{"compound": "YAgPd6O8", "space_group": "Pm-3", "system": "N substituting for O, 1 in 16", "method": "DFT (PBEsol)", "substitution energy [eV]": 2.51}